First-principles data

Task: estimate the GGA-PBEsol result for orthorhombic V2O5 (Pbam, No. 55) (+1.5% shear strain between [010] and [001]) (remark: doubtful: it relaxed to a cell whose proportions differ from the given one's by over 8%).
Answer: average electron effective mass 0.89 mₑ